gallium arsenide, (110) facet, 4.1 Å slab by MS2 -> electron affinity 3.73 eV [expt.: electron affinity 4.07 eV (single crystal, (110) face, photoelectric threshold minus gap)]
MgHgZnS3 (space group P3m1, no. 156), (11-20) facet, 7.9 Å slab by RPBE+U -> electron affinity 3.95 eV
tetragonal indium monotelluride, (101) facet, 11.1 Å slab by DFT-LDA -> electron affinity 4.36 eV
Si3H, nanosheet, Br substituted for the outermost H atoms by DFT (r2SCAN) -> electron affinity 4.44 eV
hafnium oxide, (101) slab, ~9 Å thick, outermost O replaced by Se by HSE06@PBE -> electron affinity 3.90 eV
CsI, (110) film, about 10 Å thick, with K for the outermost Cs by DFT-LDA -> electron affinity 2.27 eV
Li4NCl (space group R-3m, no. 166), (11-20) facet, 7.2 Å slab by DFT (r2SCAN) -> electron affinity 1.72 eV
wurtzite cadmium telluride, (10-10) facet, 7.9 Å slab by DFT-LDA -> electron affinity 4.08 eV [expt.: CdTe (F-43m): electron affinity 4.2 eV]